A surface Zn atom (bonded to 2 O and 2 F, and to F of the adsorbate; 2.7 Å below the adsorbate-free surface's top heavy atom) beside reacted HF (split into F (on Zn) and H (on O)) on fluorinated ZnO(10-10) (wurtzite) with F at 11.9 per nm² (coverage 0.75 per nm²) was studied in r2SCAN ΔSCF on r2SCAN+rVV10 geometries (remark: its lab check passed, but had no case like this; the surface is metastable, as it has a lower form; its calibration, in a metal, may not carry over; other products may be lower), where its Zn 2p3/2 binding energy (referenced to the vacuum level of the adsorbate-free surface, calibrated to one measured line) equals 1028.74 eV.
Within HSE06 ΔSCF on r2SCAN+rVV10 geometries, a surface Zn atom (bonded to 4 O; 2.5 Å below the adsorbate-free surface's top heavy atom) beside the adsorbed product of the step O-HfCl3* + H2O → O-HfCl2(OH)* + HCl (earlier: HfCl4 binds at O-H and loses Cl as HCl) on a-InGaZnO<sub>4</sub> with OH coverage of 6.9 nm⁻² (coverage 0.86 per nm²) (remark: its lab check passed, but had no case like this; one small patch, and a learned potential made the glass; the surface is metastable, as it has a lower form; its calibration, in a metal, may not carry over; the product may have lower forms) is found to have a Zn 2p3/2 binding energy (referenced to the vacuum level of the adsorbate-free surface, calibrated to one measured line) of 1026.11 eV.
A surface Zn atom (bonded to 3 S, and to O of the adsorbate; 0.3 Å below the adsorbate-free surface's top heavy atom) beside intact adsorbed acetylacetone (enol) on bare zinc-blende ZnS(110) (coverage 0.82 per nm²) was studied in PBEsol ΔSCF on r2SCAN+rVV10 geometries (remark: its lab check passed, but had no case like this; its calibration, in a metal, may not carry over), where its Zn 2p3/2 binding energy (referenced to the vacuum level of the adsorbate-free surface, calibrated to one measured line) equals 1027.15 eV.
Within PBEsol ΔSCF on r2SCAN+rVV10 geometries, a Zn atom (in CH3Zn; bonded to C, and to 3 Co of the surface) of reacted ZnMe2 (split into CH3Zn (on Co) and CH3 (on Co)) on bare Co(0001) (coverage 1.19 per nm²) (remark: its lab check passed, but had no case like this; its calibration, in a metal, may not carry over; other products may be lower) is found to have a Zn 2p3/2 BE (vs. E<sub>F</sub>, one-point calibration to experiment) of 1021.09 eV.